{"compound": "Ge2SiC", "space_group": "P-4m2", "system": "P substituting for Si, 1 in 8", "method": "r2SCAN", "substitution energy E_sub [eV]": -0.35}
{"compound": "FeSi-type ruthenium monosilicide", "space_group": "P2_13, cubic", "system": "substitutional Ge impurity at the Si site (Ge_{Si}), 1/16 substitution", "method": "PBE", "substitution energy E_sub [eV]": 0.84}